Calculated properties

Within optB86b-vdW, the Y-Ag-Al compound YAgAl (P$\bar{6}$m2) is found to have a density of states within about 0.4 eV of the Fermi level of 0.625 states/eV per atom.
Within HSE06, the Mg-Gd-Y compound Mg$_{10}$GdY (C2/m) is found to have a density of states within about 0.4 eV of the Fermi level of 0.457 states/eV per atom, a spin polarisation near the Fermi level of -1.32 %, a highest zone-centre vibration of the computed cell of 247.2 cm⁻¹ and a largest spin moment on one atom of 7.566 μB.
Mo3PtS7Te (P3m1) was studied in SCAN+rVV10, where its density of states within about 0.4 eV of the Fermi level equals 0.236 states/eV per atom.
TaAu2Ga (Cmmm) was studied in vdW-DF-C09, where its density of states within about 0.4 eV of the Fermi level equals 0.486 states/eV per atom.
La3YSe4 (Pm-3m) was studied in PBEsol, where its density of states within about 0.4 eV of the Fermi level equals 0.536 states/eV per atom, its shear modulus (Hill average) equals 34.23 GPa, its Young's modulus (Hill average) equals 89.88 GPa, its highest zone-centre vibration of the computed cell equals 198.2 cm⁻¹, its energy of mixing from LaSe and YSe in the Fm-3m structure equals 26.54 meV/atom and its Poisson's ratio (Hill average) equals 0.313.
the Sc-Hf-Al-Rh compound Sc$_{3}$Hf$_{2}$AlRh$_{6}$ (Immm) (-3.6% (010) biaxial strain) was studied in r2SCAN+SOC, where its density of states within about 0.4 eV of the Fermi level equals 0.438 states/eV per atom, its energy relative to the unstrained cell equals 5.052 meV/atom and its mean in-plane stress, positive in tension equals -2.928 GPa.
Within r2SCAN, Ba$_{2}$AgAuAsP (Cm) is found to have a density of states within about 0.4 eV of the Fermi level of 0.084 states/eV per atom and an energy of mixing from Ba2Ag2AsP and Ba2Au2AsP in the P-6m2 structure of 3.833 meV/atom.
the Pt-Ag-Ga compound Pt$_{2}$AgGa (P4/mmm) was studied in r2SCAN, where its density of states within about 0.4 eV of the Fermi level equals 0.238 states/eV per atom.
the calcium nickel carbide CaNiC (P4$_{2}$/mmc) was studied in PBEsol, where its density of states within about 0.4 eV of the Fermi level equals 0.446 states/eV per atom.
the Ni-Au-Zn-Cu compound Ni$_{6}$Au$_{3}$Zn$_{2}$Cu (C2/m) was studied in r2SCAN, where its density of states within about 0.4 eV of the Fermi level equals 0.803 states/eV per atom, its spin polarisation near the Fermi level equals -59.81 % and its largest spin moment on one atom equals 0.540 μB.
CaPtGeSi2 (Fmm2) was studied in TPSS, where its density of states within about 0.4 eV of the Fermi level equals 0.294 states/eV per atom.
Within PBEsol, the Mo-Ir-Ni compound Mo$_{2}$IrNi (Pmmm) is found to have a density of states within about 0.4 eV of the Fermi level of 0.772 states/eV per atom.